At the HSE06 with spin–orbit coupling level, holes in KBrF6 in R-3m shows a thermoelectric power (TEP) at 300 K with doping of 1e+18 per cubic centimetre of 699 uV/K, a thermoelectric power (TEP) at 300 K with doping of 1e+19 per cubic centimetre of 501 uV/K, a thermoelectric power (TEP) at 300 K with doping of 1e+20 per cubic centimetre of 306 uV/K and a thermoelectric power (TEP) at 300 K with doping of 1e+21 per cubic centimetre of 133 uV/K.

At the r²SCAN with spin–orbit coupling level, BaLaAgSe3 in Cmcm shows a S (undoped, τ ∝ 1/DOS, 900 K) of -612 uV/K.

At the r²SCAN with spin–orbit coupling level, electron transport in PbMgF6 in R-3 shows a peak thermoelectric power factor per relaxation time at 300 K of 3.7 ×10¹⁰ W/(m K² s), a peak thermoelectric power factor per relaxation time at 600 K of 9.8 ×10¹⁰ W/(m K² s) and a peak thermoelectric power factor per relaxation time at 900 K of 17 ×10¹⁰ W/(m K² s).

According to r²SCAN, BiCrO4F in C2/m has a centroid of the Bi-projected phonon DOS of 94 1/cm, a centroid of the Cr-projected phonon DOS of 449 1/cm, a centroid of the O-projected phonon DOS of 405 1/cm and a centroid of the F-projected phonon DOS of 249 1/cm.

At the HSE06 with spin–orbit coupling level, electron transport in GaPO4 in C2221 shows a thermoelectric power (TEP) at 900 K with doping of 1e+18 per cubic centimetre of -553 uV/K, a thermoelectric power (TEP) at 900 K with doping of 1e+19 per cubic centimetre of -356 uV/K and a thermoelectric power (TEP) at 900 K with doping of 1e+20 per cubic centimetre of -171 uV/K.

According to HSE06 with spin–orbit coupling, holes in Cd5SeS4 in R3m has a peak relaxation-time-normalized power factor at 300 K with S at least 100 μV K⁻¹ in absolute value of 2.5 ×10¹⁰ W/(m K² s) and a peak relaxation-time-normalized power factor at 600 K with S at least 100 μV K⁻¹ in absolute value of 6.0 ×10¹⁰ W/(m K² s).

At the r²SCAN level, Mg3HgSe4 in Pmn21 (remark: signs depend on the cell's orientation) shows a second harmonic generation (SHG) coefficient d33 of 16.1 pm/V, a second harmonic generation (SHG) coefficient d31 of -7.98 pm/V and a second harmonic generation (SHG) coefficient d32 of -7.39 pm/V.

According to r²SCAN+rVV10, BaLaAuSe2S in Cmcm has a F_vib(50 K) of 21 meV atom⁻¹, a F_vib(100 K) of 13 meV atom⁻¹, a F_vib(200 K) of -15 meV atom⁻¹, a F_vib(298 K) of -55 meV atom⁻¹, a F_vib(600 K) of -221 meV atom⁻¹ and a F_vib(1000 K) of -502 meV atom⁻¹.

At the r²SCAN level, YCuSnS3 in P21/m shows a ν of the strongest IR band of 210 1/cm, a maximum IR mode intensity of 773 km/mol, a summed IR intensity ΣI_IR of 2948 km/mol and a highest LO frequency of the IR-active modes of 321 1/cm.

According to r²SCAN+U, CsCrP2O7 in P21/c (at 300 K) has a median MFP of heat-carrying phonons of 5.8 nm, a median speed of heat-carrying phonons of 1.9 km/s and a median phonon lifetime (heat-carrying modes) of 4.9 ps.

At the r²SCAN+U level, NiB2S4O16 in C2/c shows a centroid of the Ni-projected phonon DOS of 209 1/cm, a centroid of the B-projected phonon DOS of 817 1/cm, a centroid of the S-projected phonon DOS of 695 1/cm and a centroid of the O-projected phonon DOS of 553 1/cm.

At the r²SCAN with spin–orbit coupling level, electron transport in Cu2ZrTeS2 in C2/m (remark: The undoped crystal's own electrons and holes change the coefficient by 10 μV/K or more up to 10¹⁸ per cm³ at 300 K, up to 10¹⁹ at 600 K and up to 10²⁰ at 900 K, and the second set's often at heavier doping and lower temperature too. Those values, of which some even have their sign reversed, hang on the gap, and on giving electrons and holes the same relaxation time. r2SCAN usually makes a gap too narrow. HSE06 gives these bands a gap of 0.65 eV) shows a peak thermoelectric power factor per relaxation time at 300 K of 5.2 ×10¹⁰ W/(m K² s), a peak thermoelectric power factor per relaxation time at 600 K of 13 ×10¹⁰ W/(m K² s) and a peak thermoelectric power factor per relaxation time at 900 K of 17 ×10¹⁰ W/(m K² s).

At the r²SCAN+U level, CoZrSbO6 in P42nm (at 300 K) shows an a-axis κph within one 100 nm crystallite of 5.6 W/mK, a b-axis κph within one 100 nm crystallite of 5.6 W/mK and a grain-interior phonon thermal conductivity parallel to c at 100 nm grain size of 5.1 W/mK.

According to r²SCAN with spin–orbit coupling, NbS4 in C2/c (remark: The undoped crystal's own electrons and holes change the coefficient by 10 μV/K or more up to 10¹⁸ per cm³ at 900 K, and the second set's often at heavier doping and lower temperature too. Those values hang on the gap, and on giving electrons and holes the same relaxation time. r2SCAN usually makes a gap too narrow) has an intrinsic thermopower along the most conductive direction at 600 K of 794 uV/K, an intrinsic thermopower along the most conductive direction at 900 K of 560 uV/K, an intrinsic thermopower along the second most conductive direction at 600 K of -1036 uV/K, an intrinsic thermopower along the second most conductive direction at 900 K of -746 uV/K, an intrinsic S at T = 600 K along the principal axis with the smallest σ of 116 uV/K and an intrinsic S at T = 900 K along the principal axis with the smallest σ of -101 uV/K.

At the r²SCAN with spin–orbit coupling level, electron transport in La2O(CN2)2 in C2/c shows a thermoelectric power (TEP) at 300 K with doping of 1e+18 per cubic centimetre of -620 uV/K, a thermoelectric power (TEP) at 300 K with doping of 1e+19 per cubic centimetre of -423 uV/K, a thermoelectric power (TEP) at 300 K with doping of 1e+20 per cubic centimetre of -233 uV/K and a thermoelectric power (TEP) at 300 K with doping of 1e+21 per cubic centimetre of -85 uV/K.

According to HSE06 with spin–orbit coupling, holes in Y2ZnSe4 in Fd-3m has a thermoelectric power (TEP) at 300 K with doping of 1e+18 per cubic centimetre of 494 uV/K, a thermoelectric power (TEP) at 300 K with doping of 1e+19 per cubic centimetre of 298 uV/K, a thermoelectric power (TEP) at 300 K with doping of 1e+20 per cubic centimetre of 124 uV/K and a thermoelectric power (TEP) at 300 K with doping of 1e+21 per cubic centimetre of 34 uV/K.